H-terminated Si(110) (one H per surface Si atom), etch step (*Si)(*SiH)2Si(CH3) + HF(g) → (*Si)(*SiH)SiF(CH3) + *SiH2 (HF breaking the Si-Si chain bond), 1.25 nm² surface cell by r²SCAN+rVV10 => transition-state shift in the cell's outward dipole moment, referenced to the surface before the step -0.22 e Å, Hirshfeld partial charge on the reacting fluorine in the transition state -0.21 e, Hirshfeld partial charge on the reacting hydrogen in the transition state 0.01 e, change Δp in the outward component of the cell's electric dipole moment from the starting surface to the final state with products adsorbed -0.05 e Å
amorphous oxide of In and Zn in the atomic ratio 5:1, O atom (bonded to 4 In; 3.35 Å from the defect) (the higher in coupling of 2 such) at an O vacancy with one H 3.7 Å away (charge -1; as H on metal; the missing O was bonded to 3 In; the metals nearest to the vacant site are In at 1.9 Å, In at 2.0 Å, In at 2.4 Å, In at 2.7 Å and Zn at 4.0 Å) by LAK on r²SCAN geometries (remark: such values missed their lab check; a learned potential made the glass; the structure isn't a minimum in HSE06; it may ionize in a larger cell; metals trap two of the electrons, and in HSE06 such forms are almost never as stable as charge +1) => ¹⁷O QCC (C_Q) 2.69 MHz
aqueous conversion of [Mg(C5H7O2)(OH)(H2O)3] (octahedral, singlet, ligand bound by 2 carbonyl O) to [Mg(C5H7O2)(OH)(H2O)2] (trigonal bipyramidal, singlet, ligand bound by 2 carbonyl O), balanced by liquid water; ligand, in any protonation state: acetylacetonate by r²SCAN-D4/SMD//B3LYP-D4 with no outer waters (remark: not checked against measurements) => change in standard Gibbs free energy at 25 °C 3.4 kJ/mol
the reaction MoCp2Cl2* → MoCp2Cl* + Cl* on Mo(110) precovered with 9.1 NH per nm², 1.75 nm² cell by harmonic transition-state theory on optB88-vdW//rev-vdW-DF2 (remark: the same calculation in rev-vdW-DF2 missed its lab check on clean surfaces' barriers; the layer has a lower arrangement that the search missed; the layer rearranges into a higher form than its reference, and a lower one may exist; any barrier to entering the layer is left out; may be too fast, as any rise to the separated fragments isn't counted) => log10 γ (reaction probability per gas-phase collision with the surface, no blocking by the layer, 300 °C) 0.0
amorphous oxide with a metal composition of In:Ga:Zn = 1:1:4, In atom (bonded to 6 O; 3.77 Å from the defect) at an O vacancy holding one H (charge -1; as H on metal; the missing O was bonded to 1 In and 3 Zn; nearest metals Zn at 1.7 Å, Zn at 1.9 Å, Zn at 2.0 Å, In at 2.4 Å and Zn at 3.6 Å) by HSE06 on r²SCAN geometries (remark: such values missed their lab check, which had only other elements; a learned potential made the glass; it may ionize in a larger cell; metals trap two of the electrons, and in HSE06 such forms are almost never as stable as charge +1; includes a lasting rearrangement of the glass) => ¹¹⁵In quadrupole coupling C_Q (eQV_zz/h) 261 MHz
gallium antimonide (GaSb) [No. 216], constant hydrostatic P = 4 GPa, tension ∥ [111], other σ$_{ij}$ relaxed, σ and ε referenced to the state under P alone by HSE06 on r²SCAN geometries (remark: not checked against measurements; a rough estimate, from a coarse k-mesh) => ideal tensile strength (ITS) estimate at the critical strain from r2SCAN 14.9 GPa
zinc-blende ZnTe, Sb$_\text{Zn}$, defects of charge +1 at 1 × 10²⁰ cm⁻³, no scattering by free electrons or holes by r²SCAN + T-matrix and Boltzmann transport (remark: this method missed its lab check on dopants that give free carriers; the defect's scattering is probably a little low) => mean phonon scattering rate at 0.5 THz due solely to defect-induced IFC changes 1.5 ns⁻¹, mean phonon scattering rate at 1 THz due solely to defect-induced IFC changes 170 ns⁻¹, mean phonon scattering rate at 1.5 THz due solely to defect-induced IFC changes 64 ns⁻¹, mean phonon scattering rate at 2 THz due solely to defect-induced IFC changes 37 ns⁻¹
low-cristobalite SiO$_{2}$(101) covered with OCH$_{3}$ at an areal density of 4.9 nm⁻², O atom (in OH; bonded to H, and to C of the surface; donating an H bond to O) of reacted atomic O (turned into OH (with H from the slab, on C)), 0.61 nm⁻² coverage by r²SCAN ΔSCF on r²SCAN+rVV10 geometries (remark: its lab check passed, but had no case like this; other products may be lower) => BE(O 1s) relative to E$_{vac}$ of the surface prior to adsorption (single-line experimental calibration) 537.23 eV, O 1s core-level shift with respect to the substrate line 0.38 eV, O 1s initial-state shift vs. the substrate line -0.26 eV, O 1s core-level shift from the substrate line (final-state part only) 0.64 eV
near-interface P–H complex (P on the Si site) in SiO$_{2}$/Si(001), in the silicon, 2.7 Å away from interface 1 by r²SCAN (remark: one site in one model; one charge is only metastable; includes a wider rearrangement of the stack; its depth differs with its charge; the same calculation in HSE06 missed its lab check) => thermodynamic charge-state transition energy (+2/0) from the top of the silicon valence band -0.83 eV, thermodynamic charge-state transition energy (+1/0) from the top of the silicon valence band -1.79 eV
migration of atomic phosphorus out toward the stepped (211) face of iridium, P areal density 1.4 nm⁻², from the energetically preferred site 2.15–4.3 Å below the surface to that in the top 2.15 Å by RPBE on rescaled rev-vdW-DF2 geometries (remark: not checked against measurements; metastable, as a structure with a displaced host atom lies over 1 eV lower; the saddle leads to a state with a displaced host atom; not the effective barrier, as the route passes a lower minimum that would trap the atom) => E$_{TS}$ − E$_{IS}$ without zero-point energy 0.10 eV
(V_O + 2F) defect near the interface of orthorhombic Hf$_{0.5}$Zr$_{0.5}$O$_{2}$(100) on an amorphous Al$_{2}$O$_{3}$ layer, 0.7 Å deep in a-Al$_{2}$O$_{3}$, measured from interface 1 by HISS (remark: one site in one model; involves a charge at which the stack's own anions bond to each other; the same calculation in HSE06 missed its lab check) => (+2/0) charge transition level above the VBM of orthorhombic Hf$_{0.5}$Zr$_{0.5}$O$_{2}$ 2.00 eV
bare β-Ga2O3(010), surface Ga atom (bonded to 3 O, and to F of the adsorbate; 0.1 Å above the adsorbate-free surface's top heavy atom) beside reacted WF6 (split into F5W (on Ga and O) and F (on Ga)), coverage 0.73 per nm² by PBEsol ΔSCF on r²SCAN+rVV10 geometries (remark: its lab check passed, but had no case like this; the surface is metastable, as it has a lower form; other products may be lower) => Ga 2p3/2 core-level shift with respect to the substrate line -0.57 eV
α-alumina, (Y$_\text{Al}$–O$_\text{i}$) defect complex, charge 0, C1 symmetry, local vibrational mode: the 2nd highest of 2, mainly a stretch of Al-O by HSE06 at r²SCAN's lattice (remark: its lab check passed, but had no case like this; may lie within the host's longitudinal optical band) => harm. freq. 909 cm-1
2H-MoS2 [P63/mmc], C on S's site next to Cl on S's site, 2H polytype, at the measured lattice, charge 0, C3v symmetry, local vibrational mode: the highest of 2, 2-fold degenerate by GGA-PBEsol => harm. freq. 614 cm-1
initially bare GaN(10-10), after adsorbing 3.0 HBr per nm², removal of one surface atom as GaBr3(g), 0.99 nm² cell by HSE06//r²SCAN+rVV10 (remark: not checked against measurements; an upper bound) => ΔE$_{removal}$ at the most favorable site found, with any ligands drawn from the surface 7.55 eV
titanium nitride (TiN) [No. 225], suspended 1.6 nm diameter [100]-oriented nanowire, longitudinal transport at 300 K, one 90-atom Ti$_{45}$N$_{45}$ unit per period, from projections onto atom-centered spheres by r²SCAN => fraction of the ballistic conductance carried by undercoordinated atoms 45.0 %